Computed values

ZnMgO₂ [P3m1, trigonal] | PBE | E_f: -2.05 eV per atom